First-principles data

crystal	symmetry	functional	me* [m_e]
Mg2ZnS3	Cc, #9	HSE06 with spin-orbit coupling where it matters, over all directions	0.26
Ca2Sn3O8	C2/m	HSE06 with spin-orbit coupling where it matters, over all directions	0.38